First-principles data

| Crystal | Symmetry | System | Functional | Remark | Result |
|---|---|---|---|---|---|
| Cs2LiYI6 | Fm-3m | neutral Y-on-Li antisite, 40-atom cell | r²SCAN | - | net spin moment of the cell 2 μB; largest spin moment on one atom 0.522 μB |
| KTlCl$_{2}$ | R3m | barium incorporated on the potassium sublattice, sublattice concentration 1/7 | LDA | - | net spin moment of the cell 1 μB; largest spin moment on one atom 0.054 μB |
| Co$_{4}$NiCu | P$\bar{6}$ | manganese incorporated on the copper sublattice, sublattice concentration 1/6 | vdW-DF2 | doubtful | net spin moment of the cell 43.72 μB |
| monoclinic aluminum niobate | - | manganese incorporated on the aluminum sublattice, sublattice concentration 1/6 | r2SCAN+rVV10 | - | net spin moment of the cell 4 μB; largest spin moment on one atom 3.376 μB |
| orthorhombic BeSiN2 | Pna21 | S substituting for N (site 2 of 2), 1 in 32 | PBEsol | doubtful: the cell isn't fully relaxed | net spin moment of the cell 1 μB; largest spin moment on one atom 0.098 μB |
| Ge$_{2}$N$_{2}$O | Cm | lithium incorporated on the germanium sublattice, sublattice concentration 1/12 | PBEsol | - | net spin moment of the cell 3 μB; largest spin moment on one atom 0.544 μB |
| Al6BAs7 | R3m | Pb substituting for Al (site 2 of 6), 1 in 24 | PBEsol | doubtful: the moment doesn't fit the electron count, so bands are partly filled on this k-mesh | net spin moment of the cell 0.556 μB; largest spin moment on one atom 0.059 μB |
| MgSc6SnN8 | P-42m | Si substituting for N (next to 1 Mg and 3 Sc), 1 in 16 | r2SCAN+D3(BJ)-ATM | - | net spin moment of the cell 1 μB; largest spin moment on one atom 0.303 μB |
| In$_{5}$Al$_{3}$N$_{8}$ | Pm | neutral indium-site vacancy (site 1 of 4), 32-atom supercell | r2SCAN+D4 | - | net spin moment of the cell 3 μB; largest spin moment on one atom 0.658 μB |
| HfSnS2Se2 | P3m1 | Sb substituting for Sn (next to 6 Se), 1 in 8 | r2SCAN+D3(BJ) | doubtful: the moment doesn't fit the electron count, so bands are partly filled on this k-mesh | net spin moment of the cell 0.588 μB; largest spin moment on one atom 0.086 μB |
| fergusonite lutetium niobate | C2/c | phosphorus incorporated on the oxygen sublattice (4-fold site), 3.12% P doping | r²SCAN | - | net spin moment of the cell 1 μB; largest spin moment on one atom 0.405 μB |
| antimony sulfobromide (SbSBr) | Pnma | neutral sulfur-on-antimony antisite defect, 24-atom supercell | MVS | - | net spin moment of the cell 1 μB; largest spin moment on one atom 0.279 μB |